First-principles data

PBEsol predicts that a nanosheet of tin monoxide has an ionization potential (IP) of 5.1 eV. PET-MAD-S 1.6 (machine-learned potential) gives LaIn3 in Pm-3m, cubic a volume per atom of 27 Å³/atom. revPBE gives VW in Cmmm, orthorhombic (under biaxial strain of -2% in the (001) plane) an electronic density of states at the Fermi level N(E_F) of 0.928 states/eV per atom, a mean carrier speed at the Fermi energy of 4.890 10⁵ m/s, a total energy per atom referenced to zero strain of 13.49 meV/atom and an average in-plane stress (tensile positive) of -7.618 GPa. PBEsol+D3 predicts that ordered ZnSe0.5Te0.5 in P3m1, trigonal (under biaxial strain of +1% in the (0001) plane) has a volume per atom of 26 Å³/atom. revTPSS predicts that YFe2Si2 in I4/mmm, tetragonal has a density of states within about 0.2 eV of the Fermi energy of 0.925 states/eV per atom. r2SCAN predicts that a sheet of Bi2Se2Te (+2% biaxial strain in its plane) has an ionization potential (IP) of 6.3 eV. PBE predicts that AuSn8Sb in C222, orthorhombic (under biaxial strain of -0.8% in the (001) plane) has a volume per atom of 28 Å³/atom. r2SCAN predicts that 33R-silicon carbide has a formation energy of -0.4 eV per atom. In the lab, SiC (phase not stated) shows a formation enthalpy of -65.3 kJ/mol, or -0.338 eV/atom (298 K).